Simulation summary

With DFT (LDA), we obtain for polar orthorhombic (Pca21) ZrO2 with Y on 6.25% of the cation sites and compensating vacancies on 1.56% of the O sites ((111) film at -1% biaxial strain, one quasi-random Zr30Y2O63 cell, uniform polarization reversal with oxygen crossing the cation planes, through Pbcm) (remark: the same calculation in r2SCAN+rVV10 missed its lab check; real films switch at far lower fields) an intrinsic coercive field from the path's steepest slope (forward) of 15.8 MV/cm and an intrinsic coercive field from the path's steepest slope (backward) of 14.3 MV/cm.
Calculations on a C atom (bonded to 2 O and C, and to O of the surface) of intact adsorbed CF3COOH on clean α-Al2O3(0001) surface (adsorbed at an areal density of 0.73/nm²) with PBEsol ΔSCF on r2SCAN+rVV10 geometries (remark: not checked against measurements; at best metastable, as a reacted form is lower; a bond of the surface opens) yield a core-level C 1s binding-energy shift (relative to C bonded to 2 O and C in gaseous CF3COOH) of -1.58 eV.
Calculations on a vanadium substitutional on Zn in zinc(II) oxide (ZnO) (defect charge of +3) with DFT-r2SCAN yield an on-site force constant of V (softest direction) of 42.8 eV/Å², an on-site force constant of V (intermediate direction) of 45.0 eV/Å² and an on-site force constant of V (stiffest direction) of 45.0 eV/Å².
Calculations on the reaction [C2H5O]* + HfI4 → I* + [C2H5O]HfI3 at a full inhibitor layer of ethanol (bound by EtOH + OH* → C2H5O* + H2O; 5.9 per nm²), less one molecule per cell, on a-HfO2 (6.7 OH/nm²) (1.19 nm² periodic slab, gas held at 10 Pa) with transition-state theory on r2SCAN+rVV10 (remark: not checked against measurements; a lower path may exist; from a constrained structure, not a true saddle; in the adsorbed product the ligand only bridges to the surface; one patch of a glass that a learned potential made; the top may be a constrained point on the way into the layer; with estimated vibrations) yield a log10 of the reverse rate constant in s⁻¹ (250 °C) of -0.4.
Calculations on Ni solute at the Σ9(114)[1-10] STGB in bcc W (1 solute atom per 0.85 nm²) with DFT-r2SCAN (remark: this method missed its lab check) yield a segregation energy from a substitutional site in bulk W (negative if bound) (most stable site) of -1.69 eV.
Calculations on the gas-phase DEA reaction e⁻ + BaCl → Ba + Cl⁻ with B2GP-PLYP-D3(BJ)//ωB97X-D3(BJ) (remark: not checked against measurements) yield a thermochemical threshold energy at 0 K of 1.16 eV.
Calculations on the addition channel of the gas-phase MoO2F2 + BCl3 reaction leading to MoO(BCl2O)ClF2 with ωB97M-V//ωB97X-D3(BJ) (remark: not checked against measurements; a lower saddle may exist) yield an activation enthalpy at 298 K (from separated reactants, singlet path) of 12.5 kJ/mol.
With RPBE at r2SCAN's lattice, we obtain for C_{O}–Si_{Hf} in ordered Hf0.5Zr0.5O2 (Pc, No. 7) (polar orthorhombic phase, Hf and Zr in alternate (001) planes, charge +4, at a 4-fold site of O, C1 symmetry, local vibrational mode: the highest of 5, an asymmetric O-C-Si stretch) (remark: its lab check passed, but had no case like this) a harmonic wavenumber of 1405 cm-1.
With rev-vdW-DF2//r2SCAN+rVV10, we obtain for the removal of one surface atom as H2O(g) on OH-terminated MgO(111) (initial bridging hydroxyl density 13.1 nm⁻²) with HF adsorbed at a coverage of 8.7 nm⁻² (simulation cell with a 0.92 nm² cross-section parallel to the surface) (remark: not checked against measurements; a rebuilt layer, which a real surface needn't reach; an upper bound) a removal energy (at the easiest site found, with any ligands taken from the surface) of 0.99 eV.
Calculations on a bilayer of α-In2Se3-type Ga2Se3 (fourfold side down) in AbBcA CaAbC stacking (stacking notation starts at the bottom, capitals mark anions) with HSE06 on r2SCAN+rVV10 geometries (remark: not checked against measurements) yield a valence band maximum relative to the vacuum above (at 0.32 of the way from Γ to M) of -6.628 eV, a share of the valence band maximum on layer 1 from the bottom of 0.00 %, a share of the valence band maximum on layer 2 from the bottom of 100 %, a conduction band minimum relative to the vacuum above (at Γ) of -6.038 eV, a share of the conduction band minimum on layer 1 from the bottom of 96 % and a share of the conduction band minimum on layer 2 from the bottom of 4 %.
Calculations on an isolated neutral Mg–Ni atom pair (lowest-lying state found, measured from the free-atom dissociation limit) with scalar-relativistic r2SCAN (remark: not checked against measurements) yield an interaction energy (0.15 Å apart) of 11282.9 eV, an interaction energy (0.2 Å apart) of 6448.4 eV, an interaction energy (0.25 Å apart) of 4111.6 eV, an interaction energy (0.3 Å apart) of 2706.9 eV, an interaction energy (0.35 Å apart) of 1818.5 eV and an interaction energy (0.4 Å apart) of 1261.5 eV.
With harmonic transition-state theory on r2SCAN+rVV10//rev-vdW-DF2, we obtain for the reaction CH3NH* → CH3* + NH* on Si-terminated NbSi2(10-12) (remark: the same calculation in rev-vdW-DF2 missed its lab check on barriers; the surface itself rearranges) a log10 of the forward rate constant in s⁻¹ (200 °C) of -10.6, a log10 of the forward rate constant in s⁻¹ (300 °C) of -6.3, a log10 of the forward rate constant in s⁻¹ (400 °C) of -3.2 and a log10 of the backward rate constant in s⁻¹ (300 °C, per site at unit coverages) of -14.0.
With DD-PBE0 on HSE06 geometries, we obtain for N_{O}–Cu_{i} in α-quartz silicon dioxide (P3221, No. 154) (charge -1, spin 1/2, about C1 symmetry, nucleus: Cu with 1 N at 1.90 Å, 1 Si at 2.31 Å and 1 O at 2.36 Å, part of the defect and with the most spin) (remark: not checked against measurements; this charge is never the stable one) a quadrupole coupling eQVzz/h of ⁶³Cu of 73.6 MHz.
With transition-state theory on r2SCAN+rVV10 with RPBE's prefactor, we obtain for a single Pd atom adsorbed on Co(0001) (remark: this method missed its lab check on barriers) a rate per path of hopping in the easiest direction (25 °C) of 2.4e+10 s⁻¹ and a rate per path of hopping in the easiest direction (100 °C) of 5.5e+10 s⁻¹.
Calculations on interstitial C in β-Si3N4 (P63/m) (charge -2, on the N site with 3 Si at 1.73 to 1.74 Å, atom: C with 1 N at 1.50 Å and 3 Si at 1.80 to 1.83 Å, part of the defect) with DFT-r2SCAN yield a Bader charge of C (ground state) of -1.84 e.
Calculations on the product adduct of the vapor-phase abstraction step InF3 + SiCl3 → InF2 + SiCl3F (S = 1/2) with ωB97M-V//ωB97X-D3(BJ) (remark: not checked against measurements) yield an enthalpy at 298 K relative to the separated reactants of -248.0 kJ/mol.
Calculations on rupture of the Si–O linkage of Si(OH)3-OSiH3 (a molecular model of SiO2) in water on attack by HO2⁻ (whose O–O linkage stays intact) (associative pathway, 3 additional explicit waters, etchant concentration 1 mol/L) with r2SCAN-D4/SMD//B3LYP-D4 (remark: this method missed its lab check; the change with temperature is unreliable) yield a log10 of the Eyring rate per bond in s⁻¹ (80 °C, 1 mol/L of etchant) of 3.2.
Calculations on the aqueous-phase ligand substitution step [SiO2(OH)2]²⁻ + C2H4O3 ⇄ [SiO(C2H2O3)(OH)2]²⁻ + H2O (ligand, in any protonation state: glycolate) with r2SCAN-D4/SMD//B3LYP-D4 with no outer waters (remark: not checked against measurements, and ωB97M-V/SMD's mean absolute error on binding constants is 8.1 log units) yield a log10 of the equilibrium constant at 25 °C of 15.7.
Calculations on a freestanding Ga2O3 membrane with (001) faces and 6 cation layers, taken from the β polymorph (C2/m) (indexed with a = 12.2 Å, b = 3.0 Å, c = 5.8 Å, clean slab biaxially strained by -2%) with r2SCAN+rVV10 (remark: not checked against measurements) yield a mean bond length in cation layer 1 (counted from the surface, mean of both faces) of 1.878 Å, a mean bond length in cation layer 2 (counted from the surface, mean of both faces) of 1.902 Å and a mean bond length in cation layer 3 (counted from the surface, mean of both faces) of 1.928 Å.
Calculations on zinc-doped wurtzite BeO (50% of cation sites) (no applied stress, one SQS realization with cell contents Be24Zn24O48) with DFT (LDA) (remark: not checked against measurements) yield a longitudinal sound speed along c at open circuit of 8.12 km/s.
With DFT-HSE06, we obtain for Zr_{Al}–Vac_{Al} in aluminum nitride (AlN) (ground-state configuration in each charge state) (remark: not checked against measurements) a relaxation volume (charge 0) of 10.3 Å³, a slope of the formation energy with tensile biaxial strain in the (001) plane (charge 0) of -364 meV/%, a slope of the formation energy with tensile strain under uniaxial stress along [100] (charge 0, minimum over orientations) of -133 meV/% and a slope of the formation energy with tensile strain under uniaxial stress along [100] (charge 0, maximum over orientations) of -127 meV/%.
Calculations on H_i in amorphous InGaZnO4 with a low mass density of 5.53 g/cm³ (charge -1, hydroxyl configuration, O coordinated to Zn at 1.96 Å and In at 2.14 Å, second-nearest O to H at 1.8 Å) with DFT-r2SCAN (remark: a learned potential made the glass; this method's wavenumbers just missed their lab check) yield a harmonic O-H stretch wavenumber of 3300 cm-1, a O-H bond length of 0.987 Å and a Bader charge of H of 0.60 e.
Calculations on V_O+2H near the interface of a-SiO2 on a-InGaZnO4 (model 2) (0.5 Å into the a-SiO2 from interface 2) with DFT-HSE06 (remark: one site in one model; the passivant doesn't stay bonded at the defect; includes a wider rearrangement of the stack; this method missed its lab check) yield a transition level above valence band of amorphous InGaZnO4 (+4/+2) of 1.66 eV.
Calculations on substitutional F on the O site in amorphous In-Zn-O (In:Zn = 1:5) with DFT-HSE06 (remark: a learned potential made the glass; not checked against measurements; the sites that gave a value needn't be typical) yield a standard deviation over sites of the reaction energy of filling the O vacancy (from ½F2, charge 0 when empty and +1 when filled, Fermi level at the conduction band minimum) of 0.15 eV and a standard deviation over sites of the reaction energy of filling the O vacancy (from ½F2, charge +2 when empty and +1 when filled, Fermi level at the conduction band minimum) of 0.39 eV.
With rev-vdW-DF2//r2SCAN+rVV10, we obtain for the reaction MoCl5 → MoCl4* + Cl* at a full inhibitor layer of butyltrihydroxysilane (bound by Si(nBu)(OH)3 → SiC4H11O3* + ½ H2; 5.6 per nm²), less one molecule per cell, on bare TiN(100) (1.78 nm² cell) (remark: not checked against measurements; a product has no bond to the surface, and might desorb) a reaction energy (from the separated reactants to the adsorbed products) of -1.76 eV.
Calculations on HNiPr2(ads) on clean Cu(111) (adsorbed as the whole molecule, 1.14 per square nanometre) with r2SCAN+rVV10 yield a deformation energy of the surface of 0.13 eV, a deformation energy of the adsorbate of 0.20 eV, an interaction energy of the deformed adsorbate and surface of -1.41 eV and a nonlocal dispersion term of the adsorption energy of -0.60 eV.
With PBEsol at r2SCAN's lattice, we obtain for the point defect P_{Ga} in gallium(III) nitride (GaN) (charge +2, C3v symmetry, local vibrational mode: the 3rd highest of 5, mainly a stretch of N-P) (remark: may lie within the host's longitudinal optical band) a harmonic wavenumber of 767 cm-1.
Calculations on an N atom (bonded to 2 C and Si) of intact adsorbed SiH(NMe2)3 on bare NiAl(110) (coverage 1.08 per nm²) with r2SCAN ΔSCF on r2SCAN+rVV10 geometries (remark: not checked against measurements; at best metastable, as a reacted form is lower; the hole is probably overscreened in this small cell; a charge-transfer final state, so the main line may lie higher) yield a core-level N 1s binding-energy shift (relative to N bonded to 2 C and Si in gaseous SiH(NMe2)3, after adding the adsorbate-free surface's work function) of 1.29 eV and a final-state (screening) part of the N 1s shift (relative to N bonded to 2 C and Si in gaseous SiH(NMe2)3, after adding the adsorbate-free surface's work function) of -1.16 eV.
Calculations on an O atom (neighbours Ga at 1.84 Å (which has 3 O), Ga at 1.87 Å (4 O), Zn at 2.20 Å (5 O), Zn at 2.23 Å (5 O); 2.95 Å from the defect) at an O vacancy (charge +1; the missing O was bonded to 3 Ga; nearest metals Ga at 1.7 Å, Ga at 1.9 Å, Ga at 2.1 Å, Ga at 2.8 Å and Zn at 3.1 Å) in amorphous gallium-zinc oxide (5:1 Ga:Zn) with LAK on r2SCAN geometries (remark: a learned potential made the glass; this form is never the stable one in HSE06) yield a net s spin on the atom (in its PAW sphere) of 0.004 electrons and a net p spin on the atom (in its PAW sphere) of 0.058 electrons.
Calculations on gaseous Sn(OH)2 (name: dihydroxotin) with binary-encounter-Bethe (BEB) theory on Hartree-Fock orbitals with an ωB97M-V threshold (remark: not checked against measurements) yield a total electron-impact ionization cross section at 70 eV of 7.15 Å², a total electron-impact ionization cross section at 100 eV of 7.05 Å², a total electron-impact ionization cross section at 200 eV of 5.73 Å², a total electron-impact ionization cross section at 500 eV of 3.44 Å² and a total electron-impact ionization cross section at 1000 eV of 2.10 Å².
Calculations on interstitial H in amorphous In-Ga-Zn oxide (In:Ga:Zn = 2:2:1) (168-atom sample no. 6, Fermi level at the conduction band minimum, against ½H2) with DFT-HSE06 (remark: a learned potential made the glass; the activation energy is too high, to judge by measurements; corrected for the glass's own relaxation) yield a lowest formation energy plus long-range migration barrier (charge +1) of 0.14 eV.
Calculations on a slab model of the monoclinic ZrO2 (100) surface (P21/c, free-standing, 6 cation layers) (-3% equibiaxial strain, adsorbate-free) with HSE06 on r2SCAN+rVV10 geometries (remark: not checked against measurements) yield a surface energy (mean of both faces, relative to the equally strained crystal) of 1.7 J/m2, an energy relative to the bulk monoclinic (P21/c) phase without strain of 537.7 meV per cation, an energy of the equally strained crystal that it was cut from relative to the bulk monoclinic (P21/c) phase without strain of 73.6 meV per cation and a magnitude of the difference between its faces' vacuum levels of 0.00 eV.